Simulation summary

With r2SCAN+rVV10, we obtain for the reaction O-SiHMe2* + H2O → O-SiMe2(OH)* + H2 (co-reactant's ligand exchange; following O-H* + SiH2Me2 → O-SiHMe2* + H2; the grafted Si is bonded to one O of the surface) on α-cristobalite SiO<sub>2</sub>(101) with a single-silanol density of 4.9 nm⁻² (in-plane supercell area of 1.63 nm²) (remark: charges from the smooth valence density) a net Bader charge of the reacting Si at the TS of 2.96 e.

With r2SCAN+rVV10, we obtain for the etch step (*N)SiF3 + COF2(g) → *N(COF) + SiF4(g) (COF2 breaking the last Si-N back bond; once the site has reacted with 2 HF) on β-Si<sub>3</sub>N<sub>4</sub>(0001) at surface densities of 6.0 F nm⁻² and 6.0 NH nm⁻² (simulation cell of 1.50 nm²) (remark: charges from the smooth valence density) a Bader charge on the reacting Si in the TS of 3.24 e, a Bader charge on the reacting N in the TS of -1.90 e, a Bader charge on the reacting C in the TS of 2.10 e and a Bader charge on the reacting F in the TS of -0.65 e.